Simulation summary

Within RPBE ΔSCF on r²SCAN+rVV10 geometries, a C atom (bonded to O and Ru, and to 3 W of the surface) of intact adsorbed RuCpEt(CO)2 on bare W(110) slab (coverage 0.88 per nm²) (remark: not checked against measurements) is found to have a core-level C 1s binding-energy shift (relative to C bonded to O and Ru in gaseous RuCpEt(CO)2, after adding the adsorbate-free surface's work function) of -3.00 eV.
The band of the O-H stretch of hydrogen-bonded OH bonded to Ga and In (one mode per cell) at the reacting site before the step O-H* + O-SiH2(NHtBu)* → (O)2SiH2* + tBuNH2 (earlier: SiH2(NHtBu)2 binds at O-H and loses NHtBu as tBuNH2) on a-InGaZnO4 (6.9 OH/nm²) (1.2 nm² cell) was studied in r²SCAN+rVV10 (remark: such values missed their lab check in r2SCAN+rVV10; one small patch, and a learned potential made the glass; rough for a hydrogen-bonded group), where its 0→1 transition wavenumber (Morse oscillator estimate) equals 2923 1/cm.
The Li_Al defect in Al7BN8 [Cm] (an ordered alloy, on the 4b site with 4 N neighbours at a mean 1.90 Å, in the growth that favours it most, with chemical potentials relative to the elements of -0.66 eV for Li and -2.23 eV for Al) was studied in r²SCAN with HSE06 band edges + a polaron self-interaction correction (remark: a lower state may be missing; the host itself is unstable; the chemical potentials are unsure; not checked against measurements), where its formation energy at the VBM for charge state -1 equals 4.99 eV.
Within r²SCAN+rVV10, the reaction PH3(g) + CH3* → PH2* + CH4(g) (exchange with a surface group; the molecule's H atom bonds to the surface group's C atom, and the rest of the molecule stays on the surface) at a surface In atom on otherwise clean InAs(110) (a neighbouring As bears H, 1.57 nm² cell) is found to have a ΔE_ZPE of the intrinsic activation barrier (adsorbed state → TS) of -0.08 eV, a ZPE correction to the transition state energy, referenced to the separated reactants of -0.02 eV, a ΔZPE_ads before reaction of 0.06 eV and a ΔZPE of reaction (separated reactants → separated products) of 0.06 eV.